DFT results

## holmium nickel antimonide Ho5NiSb2 (Pnma, No. 62)
r²SCAN+rVV10 results
g(E_F): 0.49 per eV per atom